the reaction CH3C(C)C(C)CH2* → CH2C(C)C(C)CH2* + H* on Ru(0001) precovered with 3.9 O per nm² (1.02 nm² cell) was studied in r2SCAN+rVV10//rev-vdW-DF2 (remark: not checked against measurements; the layer rearranges into a higher form than its reference, and a lower one may exist), where its reaction energy with each species adsorbed separately equals 0.16 eV.

Within rev-vdW-DF2, the reaction MoO(C2H5)Cl2* → MoOCl2* + C2H5* on Mo(110) (remark: this method puts whole depositions too far uphill) is found to have a reaction energy with each species adsorbed separately of -0.28 eV.